DFT results

## spinel ZnGa2O4 (space group Fd-3m), -1% uniaxial deformation along [111]
GFN1-xTB (tight binding) results
energy relative to the unstrained cell: 0.471 meV/atom
uniaxial stress, positive in tension: -1.296 GPa